First-principles data

SiO2 on GaN(1-100), Ga atom (bonded to 1 O at 1.84 Å and 2 N at 1.85 Å; 2.0 Å from the defect's centre; 1.1 Å into the GaN from the interface) at an N vacancy (charge +3; 0.6 Å into the GaN from the interface) in a stack / HSE (remark: one small model of the interface; includes a wider rearrangement of the stack; atoms move off their sites) / intrinsic-atomic-orbital (IAO) charge of Ga (ground state) 1.04 e